Computed values

AuCoO$_2$ (No. 166)
functional: r²SCAN+U
enthalpy of formation: -0.86 eV atom⁻¹

Ga7S10 (R32)
functional: r2SCAN
remark: signs depend on the cell's orientation
piezoelectric constant e$_{11}$: -0.06 C/m²
piezoelectric constant e$_{14}$: 0.06 C/m²

MnBaP$_2$S$_8$ (No. 147)
functional: r2SCAN
vibrational free energy at 50 K: 44 meV/atom
vibrational free energy at 100 K: 41 meV/atom
vibrational free energy at 200 K: 26 meV/atom
vibrational free energy at 298 K: 1 meV/atom
vibrational free energy at 600 K: -115 meV/atom
vibrational free energy at 1000 K: -328 meV/atom

MgMnTi2O6 (R3), at 300 K
functional: r²SCAN+U
lattice thermal conductivity (k$_L$): 8.3 W/mK
k$_L$ (no isotope scattering): 8.3 W/mK
lattice thermal conductivity κ$_L$ for 100 nm grains: 5.1 W/mK
lattice thermal diffusivity: 2.8 mm²/s
isochoric volumetric heat capacity: 2.94 MJ/(m³ K)
heat-capacity-weighted mean anharmonic linewidth relative to frequency (%): 2.2

GaSiSe (No. 166)
functional: r²SCAN+rVV10
per cent change in a-axis length for a unit-cell volume change of 1 per cent: 0.17
% change in c per 1% change in cell volume: 0.67

Sb$_2$TeSe$_2$ (No. 166)
functional: r²SCAN with spin–orbit coupling
remark: The undoped crystal's own electrons and holes change the coefficient by 10 μV/K or more up to 10¹⁹ per cm³ at 600 K and up to 10¹⁹ at 900 K, and the second set's often at heavier doping and lower temperature too. Those values hang on the gap, and on giving electrons and holes the same relaxation time. r2SCAN usually makes a gap too narrow. HSE06 gives these bands a gap of 0.50 eV
intrinsic carrier concentration n$_i$ at T = 300 K: 4.6e+15 per cm³
intrinsic carrier concentration n$_i$ at T = 600 K: 9.3e+17 per cm³
intrinsic carrier concentration n$_i$ at T = 900 K: 8.7e+18 per cm³

Zr2CuGe4 (Cmcm)
functional: r2SCAN
mean on-site force constant Φ$_{ii}$ of Zr: 174 N/m
mean on-site force constant Φ$_{ii}$ of Cu: 104 N/m
mean on-site force constant Φ$_{ii}$ of Ge: 130 N/m

KGe$_3$As$_3$ (No. 62), at a temperature of 300 K
functional: r²SCAN+rVV10
median heat-carrier MFP: 22 nm
median phonon group velocity (heat-carrying modes): 1.7 km s⁻¹
median lifetime of the phonons responsible for heat conduction: 11 ps

ordered Ba$_{0.5}$Sr$_{1.5}$CaMoO$_6$ (No. 160)
functional: r2SCAN
largest purely electronic Pockels coefficient r$_{el}$: 0.51 pm/V

Cu$_2$SmLiP$_2$ (No. 164), holes in the valence band
functional: r²SCAN with spin–orbit coupling
remark: The undoped crystal's own electrons and holes change the coefficient by 10 μV/K or more up to 10²¹ per cm³ at 300 K, up to 10²¹ at 600 K and up to 10²¹ at 900 K, and the second set's often at heavier doping and lower temperature too. Those values, of which some even have their sign reversed, hang on the overlap, and on giving electrons and holes the same relaxation time. r2SCAN can close a real gap. In the DFT code and without spin-orbit coupling, HSE06 gives these bands no gap
S (300 K, doping 1e+18 cm⁻³): -4 μV/K
S (300 K, doping 1e+19 cm⁻³): -4 μV/K
S (300 K, doping 1e+20 cm⁻³): -3 μV/K
S (300 K, doping 1e+21 cm⁻³): 12 μV/K

Cs$_3$B$_{13}$H$_{16}$ (No. 195)
functional: HSE06
ε$_∞$: 2.35
refractive index n: 1.53
linear birefringence: 0.000
reflectivity below the band gap: 0.044
high-frequency polarizability α$_∞$: 35.1 Å³ per formula unit

Ti$_7$Mg$_2$O$_{15}$ (No. 11)
functional: r²SCAN+U
net spin moment: 0.08 μB per atom